First-principles data

Ca2HfS4 (space group Cmmm), at 600 K by r2SCAN → phonon thermal conductivity 2.8 W m-1 K-1, isotopically pure κph 2.8 W m-1 K-1, phonon thermal conductivity for a grain size of 100 nm 2.2 W m-1 K-1, thermal diffusivity of the lattice 1.7 mm²/s, volumetric heat capacity at constant volume 1.63 MJ/(m³ K), heat-capacity-weighted anharmonic phonon linewidth as a percentage of frequency 4.0
AlCrS3 (space group Cmc21, No. 36), 600 K by r2SCAN+rVV10 → a-axis lattice thermal conductivity 17 W m-1 K-1, phonon thermal conductivity along b 1.1 W m-1 K-1, κL,c 12 W m-1 K-1
BaYAgTe2S (space group Cmcm, No. 63), 600 K by r2SCAN+rVV10 → a-axis lattice thermal conductivity 1.2 W m-1 K-1, phonon thermal conductivity along b 0.78 W m-1 K-1, κL,c 0.94 W m-1 K-1
Hf2FePtBi2 (space group I-42d, No. 122), 600 K by r2SCAN → a-axis lattice thermal conductivity 3.5 W m-1 K-1, phonon thermal conductivity along b 3.5 W m-1 K-1, κL,c 3.2 W m-1 K-1